W3SnS6Se2 (P3m1) | rVV10 | volume per atom: 20.3 Å³/atom
InGaPBi (Cc) | MACE-MPA-0 (machine-learned potential) | heat of formation: -0.12 eV atom⁻¹
NaCl-type chromium monocarbide, (110) biaxial strain, ε_∥ = +1.6%, ε_⊥ = 0 | LDA | net magnetization: 0.00 μ_B/atom
Cd2Zn3Se3Te2 (R3m) | r²SCAN | volume per atom: 27.4 Å³/atom